PtNi3Pd8 (P1, triclinic)
functional: GGA-PBEsol
magnetization M: 0.45 μB/atom

PdSe6I2, 2D form
functional: LDA
E_vac − E_VBM: 5.45 eV

Os2YSi2 (I4/mmm, tetragonal), neutral Os_i, 25-atom cell
functional: HSE06
density of states within about 0.4 eV of the Fermi energy: 0.384 states/eV per atom

SrCa3Cu4 (P3m1), Ag substituting for Cu (site 2 of 4), 1 in 16
functional: r²SCAN
density of states within about 0.4 eV of the Fermi energy: 0.583 states/eV per atom

r-Al2Ti, Ni_Al (next to 8 Al and 4 Ti), 1 in 16
functional: r²SCAN
substitution energy: -0.01 eV

Au4Pd3 (Immm, orthorhombic), (010) surface, 5.9 Å film
functional: r²SCAN+SOC
density of states within about 0.2 eV of the Fermi energy: 0.694 states/eV per atom

KPdH (Cmcm), (100) surface, 8.2 Å film
functional: GGA-PBEsol
γ_surf: 0.34 J/m2

CdCu2GeS3Se (Cm, monoclinic), (010) surface, 3.9 Å film
functional: LDA
E_vac − E_CBM: 4.22 eV

Ag2SrBaTe2F2 (P4mm, tetragonal), H_F, 1 in 8
functional: GGA-PBEsol
computed largest eigenvalue gap in the neighborhood of the Fermi level: 1.542 eV
computed E_gap (HOMO-LUMO): 1.542 eV

Zr3TiV8N4 (I4mm)
functional: SG4
formation energy per atom: -0.92 eV per atom

ordered inverse spinel TiZn2O4, Fe_Zn (4-fold site), 1 in 8
functional: SCAN
net spin magnetic moment per cell: 4 μB
maximum local spin moment: 3.595 μB

CrKSeTe (R3m, rhombohedral), neutral V_Cr, 28-atom cell
functional: r²SCAN
mean outward displacement of first-shell atoms from the defect site: 0.168 angstrom
greatest distance moved by any host atom: 0.288 angstrom

CdK2CsF5 (Immm, orthorhombic)
functional: vdW-DF3-opt2
remark: doubtful: it includes the strain energy of another functional's geometry
formation energy per atom: -2.68 eV per atom

Zn4AgAu2 (R-3m, rhombohedral), (10-11) surface, 7.4 Å film
functional: r²SCAN
⟨dNN⟩: 2.580 angstrom
slab thickness d between the centres of the outermost atoms: 6.711 angstrom
shortest interatomic distance: 2.568 angstrom

MoWV2Te8 (P3m1, trigonal)
functional: vdW-DF-cx
remark: doubtful: the moment doesn't fit the electron count, so bands are partly filled on this k-mesh
maximum local spin moment: 1.119 μB

MoTiSi (Pnma, orthorhombic)
functional: GGA-PBEsol
mean atomic volume: 14.9 Å³/atom